| compound | symmetry | system | functional | result |
|---|---|---|---|---|
| Au3B2 | R-3c | - | PET-OMAD-S (machine-learned potential) | lowest zone-center optical phonon frequency (negative if imaginary) 10.42 cm^-1 |
| CsLiZrF₆ | P312, No. 149 | - | LDA | theoretical min. direct gap 7.096 eV |
| Be₂Zn₃CdTe₆ | P1, No. 1 | - | PBEsol | D_calc 5.669 g/cc; mean nearest-neighbour distance 2.510 angstrom; lattice constant a 7.279 angstrom; unit cell dimension b 7.298 angstrom; unit-cell edge length c 7.335 angstrom; average nearest-neighbor distance around Cd (CN = 4) 2.773 angstrom |
| CoNiCuSn₂ | P3m1, No. 156 | using the CoNiCuAl₂ cell parameters | LDA | mean density of states in a window of roughly ±0.2 eV centred on E_F 0.420 states/eV per atom |
| Mg₂Cd₃S₂Te₃ | Imm2, No. 44 | - | PBE0-1/3 | theoretical band-gap energy 2.85 eV |
| RhAl₃S₆ | R3̄, No. 148 | +1.6% [0001] uniaxial strain | r²SCAN+SOC | E(ε) − E(0) 1.586 meV/atom; applied uniaxial stress (σ > 0 for tension) 1.832 GPa |
| V₃Pb | Cmcm, No. 63 | - | PBEsol | lowest zone-center optical phonon frequency (negative if imaginary) -165.5 cm^-1 |
| In₂AlGaP₃As | Cm, No. 8 | (010)-plane biaxial strain: +1%, cell clamped out of plane | HSE06 | theoretical band-gap energy 1.61 eV |